Computed values

compound & space group & method & remark & energy of mixing from HfSnS4 and HfSnTe4 in the C2/m structure [meV/atom] \\
\hline
Hf$_2$S$_5$Sn$_2$Te$_3$ & P1 & rVV10 & doubtful: it relaxed to a cell whose proportions differ from the given one's by over 8% & -4.049 \\
Hf$_2$S$_3$Sn$_2$Te$_5$ & P1 & BEEF-vdW & doubtful: it includes the strain energy of another functional's geometry & -11.92 \\